Compound, Space group, Case, Theory, Remark, Conduction band minimum below the vacuum level [eV]
TmFeO3, Pnma, "(001) surface, ending in 2 O over O, from the bulk band edges", HSE06 hybrid DFT, 4f levels left out, 3.0
Ru2Ge3, P-4c2, "(001) surface, ending in 2 Ge over Ru, from the bulk band edges", r2SCAN meta-GGA, -, 3.8
NbCu3SeS3 (11-20) surface, "R3m, no. 160", "top layer half a plane of Cu2S2, then CuNbSeS, from the bulk band edges", r2SCAN meta-GGA, -, 3.2
TmTlS2 (0001) surface, "R-3m, no. 166", "top layer half a plane of Tl, then S, from the bulk band edges", HSE06 hybrid DFT, 4f levels left out, 2.2
VAlGa2O6 (110) surface, "C2/c, no. 15", "top layer O, then V, from the bulk band edges", r2SCAN+U, -, 4.0
Co4La2Ba2O11 (001) surface, "Pmmm, no. 47", "top layer Co2O3, then 2 O, from the bulk band edges", r2SCAN meta-GGA, -, 5.2
PdS2O8 (010) surface, "C2/m, no. 12", "top layer 2 O, then PdS2O4, from the bulk band edges", r2SCAN+rVV10, -, 6.9
Ba2GeTe2S2 (001) surface, "P21/m, no. 11", "top layer Ba, then Te and 2 S, from the bulk band edges", HSE06 hybrid DFT, -, 2.3
OsSmBa2O6 (100) surface, "Fm-3m, no. 225", "top layer O, then 2 Ba, from the bulk band edges", r2SCAN meta-GGA, 4f levels left out, 2.1
Au2Sb3Xe2F19 (010) surface, "P-1, no. 2", "top layer half a plane of F, then Xe, from the bulk band edges", HSE06 hybrid DFT, -, 7.0
α-SrSiO3, C2/c, "(11-1) surface, ending in half a plane of O over SiO, half a plane of O and Sr, from the bulk band edges", r2SCAN meta-GGA, -, 1.8
Y2WO6, P2/c, "(100) surface, ending in half a plane of YO2 over O, from the bulk band edges", r2SCAN meta-GGA, -, 3.0
TiGeVO6 (110) surface, "P42nm, no. 102", "top layer 3 O, then Ti2Ge2V2O6, from the bulk band edges", r2SCAN+U, -, 5.3
C12H10Cl3N2Sb (001) surface, "P-1, no. 2", "top layer Cl, then H2Cl, from the bulk band edges", HSE06 hybrid DFT, -, 3.9
GaMgF5 (130) surface, "C2221, no. 20", "top layer F, then F and Ga, from the bulk band edges", r2SCAN meta-GGA, -, 4.4
silver monofluorophosphate (Ag2PO3F), "C2/c, no. 15", "(001) face, top layer half a plane of Ag, then F, from the bulk band edges", HSE06 hybrid DFT, -, 4.8